{"compound": "first activated complex in the rupture of the V-O bond of the V₂O₅ model cluster VO(OH)₂-OVO(OH)₂ by the F⁻ anion in aqueous medium", "system": "3 further explicit waters, etchant at 1 mol/L, a path on which the metal first binds the new group; at this point: V-F forms and H transfer", "method": "ωB97M-V/SMD//B3LYP-D4", "bond order (Wiberg) of the V–O linkage to the departing fragment": 0.87, "intrinsic atomic orbital partial charge on the central vanadium atom [e]": 1.49, "intrinsic atomic orbital (IAO) charge of the departing oxygen [e]": -0.79, "Wiberg bond index of the forming V–F bond": 0.14}
{"compound": "transition state 2 of the aqueous-phase VO(OH)₂-OVO(OH)₂ + HCl reaction (V–O scission, cluster model of V₂O₅)", "system": "3 further explicit waters, etchant at 1 mol/L, its parts already together, a path on which the metal first binds the new group; at this point: V-O breaks", "method": "ωB97M-V/SMD//B3LYP-D4", "bond order (Wiberg) of the V–O linkage to the departing fragment": 0.07, "intrinsic atomic orbital partial charge on the central vanadium atom [e]": 1.33, "intrinsic atomic orbital (IAO) charge of the departing oxygen [e]": -0.77}
{"compound": "fifth transition state in the aqueous cleavage of the V-O bond of VO(OH)2-OVO(OH)2 (a cluster model of V2O5) by H2O2 (keeping its O-O bond)", "system": "3 further explicit waters, etchant at 1 mol/L, a path on which the metal first binds the new group; at this point: V-O breaks", "method": "ωB97M-V/SMD//B3LYP-D4", "bond order (Wiberg) of the V–O linkage to the departing fragment": 0.06, "intrinsic atomic orbital partial charge on the central vanadium atom [e]": 1.44, "intrinsic atomic orbital (IAO) charge of the departing oxygen [e]": -0.81}
{"compound": "fourth intermediate in the aqueous cleavage of the V-O bond of VO(OH)2-OVO(OH)2 (a cluster model of V2O5) by H2O2 (keeping its O-O bond)", "system": "3 further explicit waters, etchant at 1 mol/L, a path on which the metal first binds the new group; at this point: with the bond whole and a new group other than water on the metal", "method": "ωB97M-V/SMD//B3LYP-D4", "bond order (Wiberg) of the V–O linkage to the departing fragment": 0.49, "intrinsic atomic orbital partial charge on the central vanadium atom [e]": 1.46, "intrinsic atomic orbital (IAO) charge of the departing oxygen [e]": -0.79}
{"compound": "TS3 structure on the aqueous-phase pathway for V–O scission of VO(OH)₂-OVO(OH)₂ (a molecular model of V₂O₅) by the HF₂⁻ anion", "system": "3 further explicit waters, etchant at 1 mol/L, a path on which the metal first binds the new group; at this point: V-O breaks", "method": "ωB97M-V/SMD//B3LYP-D4", "bond order (Wiberg) of the V–O linkage to the departing fragment": 0.12, "intrinsic atomic orbital partial charge on the central vanadium atom [e]": 1.51, "intrinsic atomic orbital (IAO) charge of the departing oxygen [e]": -0.66}